compound  symmetry  system  method  remark  result
PdTa  P4/nmm, no. 129  under uniaxial strain of +1.6% in the [100] direction, other dimensions fixed  HSE06  -  lowest optical phonon at the zone centre (negative if imaginary) 133.7 cm⁻¹
H2AlCoO4  Cm, no. 8  -  optPBE-vdW  -  volume 8.3 Å³ per atom
PbHgS2  P3m1  on the lattice of CdHgS2  PBEsol  -  lowest optical phonon at the zone centre (negative if imaginary) -44.41 cm⁻¹
SrBa2F6  Immm, no. 71  -  r2SCAN  -  lowest optical phonon at the zone centre (negative if imaginary) 83.60 cm⁻¹; mean electronic relative permittivity 2.242; long-wavelength refractive index (mean over directions) 1.497
Mo2Cr3Fe  R-3m  at 4 GPa  PBEsol  without LO-TO splitting  highest zone-center phonon 404 cm⁻¹
Pt2Pd3Mg  P-3m1, no. 164  in the unit cell of MgPd3Ag2  PBEsol  -  lowest optical phonon at the zone centre (negative if imaginary) 79.46 cm⁻¹
Ag3SbO4  P-43n  -  MACE-MPA-0 (machine-learned potential)  -  formation energy -0.69 eV per atom
Rb3FrI4  Cmmm, no. 65  -  PET-MAD-S 1.6 (machine-learned potential)  -  lowest optical phonon at the zone centre (negative if imaginary) 22.85 cm⁻¹
ZnIrTiY  F-43m, no. 216  -  PBEsol+SOC  -  volume 17.6 Å³ per atom
In2AlP2As  Cm  -  r2SCAN  -  volume 24.7 Å³ per atom
Al2PAs  R-3m, no. 166  -  GFN1-xTB (tight binding)  -  volume 16.8 Å³ per atom
VMn2  C2/m  on the lattice of VMo2  SevenNet-0 (machine-learned potential)  without LO-TO splitting  highest zone-center phonon 221 cm⁻¹